ZnNiP2O7 (space group P-1) by r2SCAN+U => magnetic moment per atom 0.00 μ_B/atom